- bare Ag(111), ordered monolayer of the amine C18H39N (R-NH2 → RNH2*, R = octadecyl), 4.63 molecules per nm², 1 per cell: optB88-vdW on rev-vdW-DF2 geometries (remark: this kind of calculation missed its lab check; such changes were mostly too negative; noisy by about 0.05 eV) work function change upon coating -2.45 eV
- OH-terminated 4H-SiC(0001), one OH per outermost Si atom, ordered monolayer of the aminosilane C16H21NSi (O-H* + R-SiMe2(NMe2) → O-SiMe2R* + HNMe2, R = biphenyl-4-yl), surface density 2.04 molecules per nm², 1 in each cell: r²SCAN+rVV10 on rev-vdW-DF2 geometries (remark: this kind of calculation missed its lab check; on the hexagonally stacked one of this polytype's two terraces; such changes were mostly too negative; the uncoated slab has two close forms, which differ in work function; the reference surface relaxed to a lower form) WF shift vs. uncoated substrate (flat-band vacuum-level step) -0.46 eV